Calculated properties

* PbPt2Zr2Si (R3m, No. 160): PBEsol lowest zone-center optical phonon frequency (negative if imaginary) 75.46 1/cm
* Ti2SSeTe2 (P3m1, No. 156): r²SCAN+D3(BJ) lowest zone-center optical phonon frequency (negative if imaginary) 17.40 1/cm
* B4PAs2Sb (Pmm2, No. 25), ε_biax = +1% in the (100) plane: PBEsol lowest zone-center optical phonon frequency (negative if imaginary) 119.2 1/cm, mean κ_lat (T = 300 K) 193.0 W/m-K, average κ_L at room temperature (isotopically pure) 224.0 W/m-K
* Si3CGe2 (I-4m2, No. 119), -2.4% uniaxial strain parallel to [110]: r2SCAN lowest zone-center optical phonon frequency (negative if imaginary) 98.33 1/cm